Calculated properties

Within DFT-r2SCAN, Y6BiP3S2 (C2/m) is found to have an elastic constant (C46) of -7.2 GPa. Within DFT-r2SCAN, triclinic ordered K0.5Na0.5O3 (P-1, triclinic) is found to have an elastic constant (C45) of 4.1 GPa, an elastic constant (C46) of 1.0 GPa and an elastic constant (C56) of 1.1 GPa.